First-principles data

## EuCrO3 (Pnma)
r2SCAN+U results
density: 7.47 g/cm³
energy above the convex hull of competing phases: -80 meV atom⁻¹
measured: density 7.604 g/cm³ (perovskite, from unit-cell volume)

## monoclinic Li₄O₆RuTl (C2)
r²SCAN results
density: 5.80 g/cm³
cohesive energy (E_coh): 4.23 eV atom⁻¹

## orthorhombic Al₅LaNi₂ (Immm)
r²SCAN results
density: 4.78 g/cm³
energy above the convex hull of competing phases: -33 meV atom⁻¹
cohesive energy (E_coh): 4.54 eV atom⁻¹
electronic density of states at the Fermi level N(EF): 0.31 per eV per atom

## MnO(OH) (Pnma)
r2SCAN+rVV10 results
density: 4.23 g/cm³
energy above the convex hull of competing phases: 6 meV atom⁻¹
cohesive energy (E_coh): 4.62 eV atom⁻¹
measured: density 4.171 g/cm³ (groutite, calculated from X-ray cell)

## NaLi2AlH6 (Pc)
r²SCAN results
density: 1.22 g/cm³
cohesive energy (E_coh): 2.48 eV atom⁻¹

## rhombohedral KMnO₄V (R3c)
r2SCAN+U results
density: 2.83 g/cm³

## tetragonal F₆FeLiMg (P4̄2₁m)
r2SCAN+U results
density: 3.41 g/cm³
energy above the convex hull of competing phases: 30 meV atom⁻¹

## cubic Cu₄InTm (F4̄3m)
PBE results
density: 9.55 g/cm³
energy above the convex hull of competing phases: -49 meV atom⁻¹
electronic density of states at the Fermi level N(EF): 0.09 per eV per atom

## cubic Fe₄MgTa (F4̄3m)
r²SCAN results
density: 8.91 g/cm³
cohesive energy (E_coh): 4.70 eV atom⁻¹
electronic density of states at the Fermi level N(EF): 0.389 per eV per atom

## cubic Cs₂H₆NaSc (Fm3̄m)
r²SCAN results
density: 3.09 g/cm³
energy above the convex hull of competing phases: 21 meV atom⁻¹
cohesive energy (E_coh): 2.43 eV atom⁻¹

## trigonal ISbSe (P3m1)
r2SCAN+rVV10 results
density: 5.53 g/cm³
energy above the convex hull of competing phases: 47 meV atom⁻¹
cohesive energy (E_coh): 2.64 eV atom⁻¹
measured: ISbSe (Pnma): density 5.8 g/cm³ (single crystal)

## triclinic CsH₄MnO₄ (P1̄)
r2SCAN+rVV10 results
density: 3.77 g/cm³
cohesive energy (E_coh): 3.94 eV atom⁻¹